DFT results

At the SCAN level, Sr2PdCd (P4/mmm) shows a V/N of 28 Å^3/atom.
According to EAM (force field), TaTiPtAl3 (P-6m2) (remark: doubtful: it relaxed to a cell whose proportions differ from the given one's by over 8%) has a V/N of 17 Å^3/atom.
According to HSE06+D3(BJ), triclinic C20H20F6O4PS12 (P-1, no. 2) (at 1 GPa) has a DOS near E_F (about ±0.4 eV) of 0.057 states/eV per atom.
According to WC, hexagonal Fe3GaSn2 (P6/mmm, no. 191) (remark: not the ground state) has a V/N of 16 Å^3/atom.
According to HSE06 hybrid DFT, TcPt3O6 (Cmmm) has a theoretical E_gap of 0.0 eV.
According to HSE06 hybrid DFT, tetragonal FePdAl2 (P4/mmm, no. 123) (on the lattice of FeNiAl2) has a theoretical E_gap of 0.0 eV.
At the BEEF-vdW level, monoclinic Cr3WTi2C6 (C2/m, no. 12) shows a net magnetic moment μ of 0.4 μB per atom.
According to r2SCAN meta-GGA, tetragonal CaCuFeGe2 (I-4m2, no. 119) (+2.4% biaxial strain in the (001) plane) (remark: not the ground state) has a DOS near E_F (about ±0.2 eV) of 0.416 states/eV per atom, a near-E_F spin polarization of -22.48 %, a maximum local spin moment of 2.750 μ_B, an E_strain of 4.337 meV/atom and a ⟨σ_∥⟩ (tension positive) of 2.402 GPa.
According to MS0, triclinic Fe2Si8As3P5 (P1, no. 1) (P1 order with 53% unlike pairs) (remark: doubtful: it includes the strain energy of another functional's geometry) has an E_form of -0.2 eV atom⁻¹.
According to CHGNet 0.3.0 (machine-learned potential), hexagonal vanadium disilicide (+1% biaxial strain in the (11-20) plane, other dimensions held) has an E_strain of 2.530 meV/atom and a ⟨σ_∥⟩ (tension positive) of 3.327 GPa.
At the DFT (PBEsol) level, rhombohedral Sr2SiGeH12 (R-3m, no. 166) (remark: doubtful) shows a hole effective mass m_h* harmonically averaged over directions of 0.597 m_0.
According to MS1, trigonal SnGePb4 (P-3m1, no. 164) has a DOS near E_F (about ±0.4 eV) of 0.268 states/eV per atom.
At the HSE06 hybrid DFT level, AuCu2Al (P4/mmm) shows a theoretical E_gap of 0.0 eV.
At the MS0 level, AmCl3 (P63/m) shows a maximum local spin moment of 6.102 μ_B.
At the DFT (PBEsol) level, BiNi8CuSn2 (P3m1) shows a V/N of 13 Å^3/atom.
At the DFT (PBEsol) level, infinite-layer SrCuO2 (P4/mmm) (-2.4% biaxial strain in the (100) plane) shows a V/N of 13 Å^3/atom.